1. β-Ga2O3, complex of Ga-site Li and an O vacancy defect, most stable geometry for each charge state: r²SCAN (remark: the supercell may bias an open shell's anisotropy; not checked against measurements) lowest principal elastic dipole moment at charge +2 and E_F = E_v (positive sign: defect expands the lattice) -0.7 eV, second-largest principal value of the elastic dipole tensor P_ij at q = +2 with the Fermi level at the valence band edge (positive sign for expansion) 6.0 eV, largest principal value of the elastic dipole tensor in charge state +2 with the Fermi level at the VBM (positive for lattice expansion) 8.4 eV
2. C in Fd-3m, cubic, complex of an Al substitutional and an O substitutional, most stable geometry for each charge state: r²SCAN algebraically smallest eigenvalue of P_ij, the elastic dipole tensor, in the 0 charge state (positive if the crystal expands) 19.9 eV, second-largest principal component of the elastic dipole tensor for charge state 0 (positive if the defect expands the lattice) 29.4 eV, largest principal value of the elastic dipole tensor in charge state 0 (positive for lattice expansion) 51.1 eV
3. θ-Al2O3 in C2/m, interstitial Li, in the lowest form on its migration path: HSE06 (remark: not checked against measurements) lowest principal elastic dipole moment at charge +1 and E_F = E_v (positive sign: defect expands the lattice) 0.3 eV, second-largest principal value of the elastic dipole tensor P_ij at q = +1 with the Fermi level at the valence band edge (positive sign for expansion) 6.7 eV, largest principal value of the elastic dipole tensor in charge state +1 with the Fermi level at the VBM (positive for lattice expansion) 13.2 eV
4. C16 CuAl2, Cu-site Nb: r²SCAN (remark: not checked against measurements) lowest principal value of the force dipole tensor (positive when it dilates the crystal) 10.0 eV, second-largest principal component of the elastic dipole tensor (positive if the defect expands the lattice) 10.0 eV, largest principal value of the elastic dipole tensor (positive for lattice expansion) 11.7 eV
5. bixbyite In2O3 in Ia-3, cubic, interstitial Ca atom, in the lowest-lying minimum on its diffusion path: GGA-PBEsol (remark: not checked against measurements) lowest principal elastic dipole moment at charge +2 and E_F = E_v (positive sign: defect expands the lattice) 15.9 eV, second-largest principal value of the elastic dipole tensor P_ij at q = +2 with the Fermi level at the valence band edge (positive sign for expansion) 15.9 eV, largest principal value of the elastic dipole tensor in charge state +2 with the Fermi level at the VBM (positive for lattice expansion) 16.8 eV
6. monoclinic ZrO2 in P21/c, F on O's site next to a vacancy of O, in its lowest form at each charge: HSE06 (remark: the supercell may bias an open shell's anisotropy; not checked against measurements) algebraically smallest eigenvalue of P_ij, the elastic dipole tensor, in the 0 charge state (positive if the crystal expands) -2.6 eV, second-largest principal component of the elastic dipole tensor for charge state 0 (positive if the defect expands the lattice) -0.1 eV, largest principal value of the elastic dipole tensor in charge state 0 (positive for lattice expansion) 4.9 eV
7. 2H-AlN, Al-site Ir, most stable geometry for each charge state: r²SCAN (remark: not checked against measurements) lowest principal elastic dipole moment at charge +2 and E_F = E_v (positive sign: defect expands the lattice) 1.9 eV, second-largest principal value of the elastic dipole tensor P_ij at q = +2 with the Fermi level at the valence band edge (positive sign for expansion) 1.9 eV, largest principal value of the elastic dipole tensor in charge state +2 with the Fermi level at the VBM (positive for lattice expansion) 14.3 eV
8. zinc-blende GaP, complex of P-site O and Ga-site Si, most stable geometry for each charge state: r²SCAN (remark: not checked against measurements) algebraically smallest eigenvalue of P_ij, the elastic dipole tensor, in the 0 charge state (positive if the crystal expands) -16.1 eV, second-largest principal component of the elastic dipole tensor for charge state 0 (positive if the defect expands the lattice) -12.5 eV, largest principal value of the elastic dipole tensor in charge state 0 (positive for lattice expansion) 1.0 eV